{"formula": "lutetium tantalate (LuTaO4)", "sg": "P-4m2", "xc": "LDA", "cell length a [angstrom]": 3.504, "lattice constant c [angstrom]": 5.163, "mass density [g/cc]": 11.00, "mean nearest-neighbor separation [angstrom]": 2.061, "experimental value": "LuTaO4 (phase not stated): density = 9.75 g/cm³"}
{"formula": "ordered W0.5Mo0.5O3", "sg": "P4mm", "case": "at p = 4.5 GPa", "xc": "PBE", "volumetric change [%]": -3.517}
{"formula": "AlBiFe2O6", "sg": "R3", "case": "+3% uniaxial strain along [0001]", "xc": "PBEsol", "remark": "doubtful", "effective mass of electrons [m0]": 1.73}
{"formula": "In5GaAlN7", "sg": "R3m", "case": "(0001) in-plane biaxial strain of +2.4%, no out-of-plane cell relaxation", "xc": "MACE-MPA-0 (machine-learned potential)", "strain energy [meV per atom]": 14.46, "avg. in-plane stress (+ = tension) [GPa]": 6.239}
{"formula": "Ge3Si3N8", "sg": "Imm2", "xc": "HSE06@PBE", "computed minimum vertical band gap [eV]": 3.419}
{"formula": "ordered Ge0.5Si0.5O2", "sg": "I4_1md", "case": "uniaxially strained by +2.25% along [001]", "xc": "PET-OMat-S (machine-learned potential)", "volume per atom [Å3/atom]": 8.9}
{"formula": "MgCd2SeTe2", "sg": "Cm", "case": "uniaxially strained by +3% along [010]", "xc": "PBE", "strain energy [meV per atom]": 3.523, "uniaxial stress σ (positive in tension) [GPa]": 1.110}
{"formula": "Ag2In4Sn", "sg": "I4mm", "xc": "SevenNet-0 (machine-learned potential)", "remark": "without LO-TO splitting", "maximum zone-center phonon frequency (no LO-TO splitting) [cm^-1]": 105}